Q: What does CCSD(T)//PBE0-D3(BJ) give for the gas-phase reaction Ge(iPrCp)2 → Ge(iPrCp) + iPrCp (remark: not checked against measurements)?
A: The bond strength as the dissociation enthalpy at T = 298 K is 271.7 kJ mol⁻¹.

Q: What does DD-r²SCAN give for Co on B's site in cubic BAs (F-43m) (in its lowest form at each charge) (remark: not checked against measurements)?
A: The relaxation volume of the defect with charge 0 is 11.2 Å3, the (dE_f/dε_∥)_min over orientations, (001) biaxial strain, tension positive, q = 0 is -243 meV/%, the largest (most positive or least negative) strain derivative of the formation energy among defect orientations, (001) biaxial tension, q = 0 is -113 meV/%, the strain sensitivity of the defect formation energy under [110] uniaxial tensile stress, signed minimum over orientations (q = 0) is -120 meV/% and the strain derivative of the defect formation energy for uniaxial stress along [110] (tensile strain positive), charge state 0, maximum over defect orientations is -56 meV/%.

Q: What does DFT (r2SCAN) give for L12 Al3Lu (remark: not checked against measurements)?
A: The Sharvin conductance per unit area through the (001) plane is 0.575 ×10¹⁵ S/m², the Sharvin conductance per unit area through the (110) plane is 0.569 ×10¹⁵ S/m², the Sharvin conductance per unit area through the (111) plane is 0.544 ×10¹⁵ S/m² and the direction-averaged specific Sharvin conductance is 0.566 ×10¹⁵ S/m².

Task: estimate the RPBE ΔSCF on r²SCAN+rVV10 geometries result for a surface Ru atom (bonded to H and 12 Ru; 2.1 Å below the adsorbate-free surface's top heavy atom; one of 3 alike) beside reacted SiI4 (split into I3Si (on Ru) and I (on Ru)) on 1 ML H(fcc)/Ru(0001) (adsorbate coverage of 0.99 per nm²) (remark: its lab check passed, but had no case like this; other products may be lower).
Answer: BE(Ru 3d5/2) relative to the Fermi edge with single-line experimental calibration 280.06 eV and Ru 3d5/2 relative binding energy (substrate line set to zero) 0.06 eV